Simulation summary

AlB2-type hafnium diboride, +4.5% shear, axes [1-100] and [11-20] | DFT-PBEsol | ⟨dNN⟩ 2.004 Å | smallest first-neighbour distance of hafnium 2.471 Å | longest Hf bond length in the first coordination shell 2.520 Å